crystal	symmetry	case	functional	remark	result
CsCuHfSe2S	Cmcm	-	r2SCAN	-	calculated E_g^dir 0.79 eV
Al1 Cs1 F4	I41/a	-	HSE06	-	calculated band gap 9.20 eV
antiperovskite La3SnC(100) surface	-	-	r²SCAN+rVV10	-	specific surface energy 0.90 J/m2
Ce3 N4	I-43d	-	r2SCAN	-	theoretical density 7.77 g/cm3; energy above the convex hull of competing phases 85 meV/atom; crystal binding energy relative to isolated atoms 5.94 eV per atom
stannite-type Cu2HgSiTe4	-	-	PBEsol	-	ΔH_f -0.08 eV per atom
C2 Hg1 V4	P-3m1	-	r2SCAN	the magnetic order is undecided	largest local moment 0.28 μ_B; net magnetization 0.06 T; abs(P(E_F)) 16 %; E(lowest non-FM order) − E(FM) 0.0 meV per magnetic atom
B2 Eu1 O4	C2/c	-	r2SCAN	-	shear modulus 45 GPa; Young's modulus 117 GPa
Pr1 S3 Sc1(101) surface	Pnma	-	the study of adsorption in HSE06+D4 (starting from r²SCAN+rVV10's structures)	-	adsorption energy E_ads of CO calculated using HSE06 with the D4 dispersion correction -0.59 eV
B1 In1 N2	I-42d	-	r2SCAN	-	bulk modulus B 231 GPa
N4 Th1 Y3	Pm-3m	-	r2SCAN	-	ΔH_f -1.90 eV per atom
W4CoB4	C2/m	(11-2) surface, no spin	r2SCAN	-	WF 4.87 eV
As1 Fe2 Ge1 Mn2	Pmma	-	r2SCAN	-	magnetic moment per atom 0.88 μB per atom
SrPbSe2	R-3m	-	HSE06 with spin-orbit coupling	-	offset of the lowest direct bandgap above the fundamental bandgap (HSE06 hybrid functional with spin–orbit interaction) 0.00 eV; E_g(HSE06) − E_g(HSE06+SOC) 0.46 eV
Al4 Ge3 O12	P21212	-	r2SCAN	or more	largest principal effective mass of holes 50 m₀
As1 Ca2 I1(10-14) surface	R-3m	-	r2SCAN	-	specific surface energy 0.42 J/m2
Heusler Ni2MnSn(331) surface	-	-	r2SCAN	-	WF 4.24 eV